Calculated properties

Crystal	Space group	Case	Theory	Remark	Electron band mass [m0]
H5NCl2	Imm2	+1.8% shear strain between [010] and [001]	HSE06+D3	-	0.46
Pb4Te2SSe	Cm	-	HSE	-	0.40
Sr2CaBr6	C2/m	-	r²SCAN+D3(BJ)	-	0.41
AgHg2GaTe4	I-42m	-	r²SCAN	doubtful: the gap is so narrow that the bands may be inverted	0.02
C10H22MgN4O16P4	P-1	at 8 GPa	DFT-LDA	doubtful	5.85
In4Al3N7	R3m	on the lattice of Sc4Al3N7	r²SCAN+rVV10	-	0.24
LaInZnTe3	Cmcm	-	GGA-PBEsol	-	0.51
CBr3F	Pnma	-	HSE06+D3(BJ)	doubtful	3.04
ordered MgSe0.125Te0.875	Fmm2	-0.75% biaxial strain in the (100) plane	r²SCAN+D3(BJ)	-	0.23
C8H26Al2N4	P-1	-	r²SCAN+D3(BJ)	-	1.11
Na2HfF6	Immm	-	r²SCAN+SOC	-	4.27
ordered Ge0.5Si0.5O2	P-421m	+1.6% biaxial strain in the (001) plane	r²SCAN	-	0.36